DFT results

Within r²SCAN+rVV10, KCuThSe2S in Cmcm is found to have a hole effective mass along [100] of 1.2 m_0, a c-axis hole effective mass of 3.4 m_0 and an effective mass of holes in the b direction of 6.1 m_0.
Ni2IrInB in P4/mmm was studied in r2SCAN, where its ε2^inter(3 eV) equals 7.4 and its ε2^inter(5 eV) equals 8.0.